First-principles data

A Vac_Pd^× center in Pd2Ge (I4/mmm) (24-atom cell) was studied in r²SCAN, where its average DOS within approximately ±0.4 eV of the Fermi level equals 0.384 states/eV per atom.

A Si_Ge center in MgPtPdGe (F-43m) (1 in 8) was studied in GGA-PBEsol, where its average DOS within approximately ±0.4 eV of the Fermi level equals 0.437 states/eV per atom.

Within N12, a neutral vanadium-on-antimony antisite defect (next to 10 Ti) in Ti10VSb5 (C2) (32-atom cell) is found to have an average DOS within approximately ±0.4 eV of the Fermi level of 1.136 states/eV per atom.

A Pd_Rh center (next to 5 Rh and 7 Ru) in Ru5Rh7 (P2/m) (1 in 14) was studied in HSE, where its average DOS within approximately ±0.4 eV of the Fermi level equals 0.735 states/eV per atom.

Within HSE, a P_As center in BaIr2BAs (I4mm) (1 in 5) is found to have an average DOS within approximately ±0.4 eV of the Fermi level of 0.224 states/eV per atom.

Zn substituting for Cu (site 3 of 3) in Y2Cu4SnGe3 (C222) (1 in 12) was studied in r²SCAN, where its average DOS within approximately ±0.4 eV of the Fermi level equals 0.289 states/eV per atom.

Within GGA-PBEsol, Zr substituting for Ca in CaRhGe3 (I4mm) (1 in 5) is found to have an average DOS within approximately ±0.4 eV of the Fermi level of 0.322 states/eV per atom.

Within GGA-PBEsol, a neutral Ga-on-Zn antisite in Mg3ZnGa4 (P-1) (32-atom cell) is found to have an average DOS within approximately ±0.4 eV of the Fermi level of 0.369 states/eV per atom.

Within HSE, Lu5Si3 (P63/mcm) is found to have an average DOS within approximately ±0.4 eV of the Fermi level of 0.378 states/eV per atom.

Within r2SCAN+SOC, an Y_Sr center in Sr2CaAl9 (R-3m) (1 in 8) is found to have an average DOS within approximately ±0.4 eV of the Fermi level of 0.386 states/eV per atom.

Within MN12-L, a neutral Ru vacancy in ZrRu2Si2 (I4/mmm) (25-atom cell) is found to have an average DOS within approximately ±0.4 eV of the Fermi level of 0.398 states/eV per atom.

Ta2CrC3 (P-3m1) was studied in r²SCAN, where its average DOS within approximately ±0.4 eV of the Fermi level equals 0.286 states/eV per atom, its electron spin polarization in an energy window around E_F equals 10.91 % and its largest on-site spin moment equals 2.325 μB.